When a (10-2) slab of monoclinic stannic selenite (Sn(SeO3)2) in P2_1/c (top layer O, then O and O) is calculated with DFT-r2SCAN, the energy of occupied surface states above the valence band maximum is 1.17 eV, the lowest empty surface level below the bottom of the conduction band is 0.19 eV and the mean tensile surface stress (τ11 + τ22)/2 is 1.1 N/m.

We ran DFT-HSE06 on an As antisite on the Ga site complexed with a Cu-on-Ga substitution in ZB gallium(III) arsenide (remark: shallow levels aren't counted) and found that its most positive stable charge state is 1 e and its minimum stable charge is -1 e.

We ran DFT-r2SCAN on a random alloy of CaLu1.75Al0.25O4 in Pnma and found that its average nearest-neighbor distance d(Lu–O) is 2.23 angstrom and its average nearest-neighbor distance d(Al–O) is 2.05 angstrom.

When Ga vacancy in BiIn2GaS6 in P21/m is calculated with DFT-HSE06 (remark: further charges may be stable), the trap level Et − Ev (3+/+) is 1.02 eV, the trap depth Ec − Et (3+/+) is 1.70 eV, the trap level Et − Ev (+/-) is 1.49 eV, the trap depth Ec − Et (+/-) is 1.23 eV, the trap level Et − Ev (-/3-) is 1.66 eV and the trap depth Ec − Et (-/3-) is 1.06 eV.

We ran r2SCAN+rVV10 with HSE06 band edges on an Al-on-Mg substitution in tetragonal ZnCdMg2Se4 in I-42m (at the chemical potential limit most favorable to the defect) and found that its midgap formation energy is -0.43 eV.

We ran r2SCAN+rVV10 with HSE06 band edges on a Sb vacancy in trigonal Zn2CaSb2 in P-3m1 (remark: further charges may be stable) and found that its trap level Et − Ev (+/-) is 0.05 eV, its trap depth Ec − Et (+/-) is 0.45 eV, its trap level Et − Ev (-/2-) is 0.31 eV, its trap depth Ec − Et (-/2-) is 0.20 eV, its trap level Et − Ev (2-/3-) is 0.46 eV and its trap depth Ec − Et (2-/3-) is 0.04 eV.

We ran DFT-r2SCAN on hexagonal GaFeNd3Se7(11-20) surface in P6_3 (top layer Nd, then Nd and Se, from the bulk band edges) (remark: 4f levels left out) and found that its ionisation energy is 3.6 eV.

When the O self-interstitial in trigonal ordered Ge0.75Si0.25O2 in P3_221 is calculated with r2SCAN with HSE06 band edges, the trap level Et − Ev (2+/+) is 1.48 eV, the trap depth Ec − Et (2+/+) is 4.38 eV, the trap level Et − Ev (+/0) is 1.66 eV, the donor ionization energy (+/0) is 4.19 eV, the acceptor ionization energy (0/-) is 3.36 eV and the trap depth Ec − Et (0/-) is 2.50 eV.